Calculated properties

In-Ga-Zn oxide (amorphous, 5:1:3 metal atomic ratio), O atom (bonded to 4 In; 3.89 Å from the defect) at an O vacancy (charge 0; the missing O was bonded to 3 In and 1 Ga; nearest metals In at 2.0 Å, In at 2.1 Å, In at 2.3 Å, Ga at 2.6 Å and In at 3.5 Å)
functional: HSE06 on r2SCAN geometries
remark: such values missed their lab check; a learned potential made the glass; it may ionize in a larger cell
quadrupole coupling C_Q of ¹⁷O: 2.47 MHz

In-Ga-Zn oxide (amorphous, 1:3:2 metal atomic ratio), O atom (bonded to 1 In and 3 Zn; 3.96 Å from the defect) at an O vacancy (charge +2; the missing O was bonded to 1 In and 3 Ga; nearest metals Ga at 2.2 Å, In at 2.3 Å, Ga at 2.5 Å, Ga at 2.6 Å and Ga at 3.0 Å)
functional: HSE06 on r2SCAN geometries
remark: such values missed their lab check; a learned potential made the glass
quadrupole coupling C_Q of ¹⁷O: 1.61 MHz

amorphous In-Zn oxide (In:Zn = 2:1), O atom (bonded to 2 In and 2 Zn at 1.97 to 2.19 Å), defect-free, quenched sample 2
functional: r²SCAN
remark: such values missed their lab check; a learned potential made the glass
quadrupole coupling C_Q of ¹⁷O: 3.33 MHz
field-gradient asymmetry η: 0.24

amorphous In-Ga-Zn oxide (In:Ga:Zn = 1:1:2), O atom (bonded to 1 Ga and 2 Zn; 2.64 Å from the defect) at an O vacancy holding two H (charge 0; as two H on metals; the missing O was bonded to 3 In and 1 Zn; nearest metals In at 2.1 Å, Zn at 2.3 Å, In at 2.5 Å, In at 2.6 Å and Zn at 3.4 Å)
functional: HSE06 on r2SCAN geometries
remark: such values missed their lab check; a learned potential made the glass; includes a lasting rearrangement of the glass; the sign means little, as η is near 1
quadrupole coupling C_Q of ¹⁷O: 3.30 MHz